mBEEF run on PbSnS2, thin (10-10)-oriented layer, film thickness ~8 Å, {211}-oriented with respect to the parent cubic axes, Hg in place of the outermost Pb finished: E_vac − E_VBM = 4.84 eV
DFT (PBEsol) run on La2Zr2O5Te2(101) in #139, 8.1 Å thick layer finished: E_vac − E_VBM = 3.47 eV
r2SCAN+rVV10 run on Pb5CdS6 in C2/m, (010) surface, 18.5 Å film finished: E_vac − E_VBM = 4.60 eV
DFT (r2SCAN) run on Bi2O2Se in C2/c, (001) surface, 8.6 Å film finished: E_vac − E_VBM = 6.03 eV; vs observed: Bi2O2Se (I4/mmm): ionisation energy 5.1 eV (n-type, valence band level)
MS1 run on Ba4SiCl4(110) in #12, 13.2 Å thick layer finished: E_vac − E_VBM = 2.65 eV
DFT (PBEsol) run on Na2TlAs in P21/m, (010) surface, 11.3 Å film finished: E_vac − E_VBM = 3.40 eV
HISS run on GeSbTe in #52, two-dimensional structure, 1-layer finished: E_vac − E_VBM = 5.71 eV
hybrid DFT (HSE06) run on LiUN2(001) in #141, 11.0 Å thick layer finished: E_vac − E_VBM = 3.10 eV
DFT (PBEsol) run on CsLiI2 in P4/nmm, (001) surface, 10.5 Å film finished: E_vac − E_VBM = 5.37 eV
DFT (r2SCAN) run on Tl2HSBr(100) in #11, 18.0 Å thick layer finished: E_vac − E_VBM = 5.07 eV
BEEF-vdW run on MgSn2As2, thin (11-20)-oriented layer, ~8 Å thick, indexed on the ordered crystal's axes, outermost Sn replaced by Ge finished: E_vac − E_VBM = 4.83 eV
SCAN run on SrMg2I6, Cl substituting for I (next to 2 Mg and 1 Sr) in a sheet, 1 out of 18 finished: E_vac − E_VBM = 6.82 eV